Computed values

Hg₂MgTe₅Zn₂ (I4̄m2, tetragonal) by PET-OMat-S (machine-learned potential) => lowest optical phonon at the zone centre (negative if imaginary) 20.72 cm⁻¹
Au3CuIn2Sn6 (P-3m1) by DFT (PBEsol) => lowest optical phonon at the zone centre (negative if imaginary) 26.14 cm⁻¹
GaIn₃N₆Sc₂ (C2/m, monoclinic) by DFT (PBEsol) => lowest optical phonon at the zone centre (negative if imaginary) -102.9 cm⁻¹
Hf2FePtSb2 (I-42d) by DFT (r2SCAN) => lowest optical phonon at the zone centre (negative if imaginary) 89.02 cm⁻¹
BaCuIrRh (R3m, rhombohedral) by DFT (r2SCAN) => lowest optical phonon at the zone centre (negative if imaginary) 45.72 cm⁻¹
Ag₄Ca₅Zn (P4/mmm, tetragonal) by DFT (PBEsol) => lowest optical phonon at the zone centre (negative if imaginary) 40.57 cm⁻¹
N₄Nb₂TiZr (P3m1, trigonal) by DFT (PBEsol) => lowest optical phonon at the zone centre (negative if imaginary) 108.5 cm⁻¹
CaGaRh₂Si (P4/nmm, tetragonal) by DFT (PBEsol) => lowest optical phonon at the zone centre (negative if imaginary) 67.99 cm⁻¹